Calculations on intermetallic NaPtGa in Pnma with r2SCAN, for the best-conducting or the mean polarisation yield a ħω_p of the lowest plasmon (most conductive polarisation or polarisation average) of 7.72 eV.
Calculations on A15 V3Ir in Pm-3n with r²SCAN yield a room-temperature resistivity of 16.8 μΩ cm.